Calculations on EtSH adsorbed on β-Si3N4(0001) with 6.0 OH and 6.0 NH per nm² (molecular adsorbate, areal density 0.67 nm⁻²) with rev-vdW-DF2//r²SCAN+rVV10 (remark: not checked against measurements; the surface is metastable, as it has a lower form) yield a ΔE_ads (negative means binding) of -0.46 eV.

Calculations on Br2 adsorbed on silicon (100)-(2×1) with one OH and one H on every dimer, the OH groups lined up on the same side of the row (molecular adsorbate, areal density 0.85 nm⁻²) with ωB97M-V//r²SCAN+rVV10 (remark: not checked against measurements; at best metastable, as a reacted form is lower in r2SCAN+rVV10) yield a ΔE_ads (negative means binding) of -0.39 eV.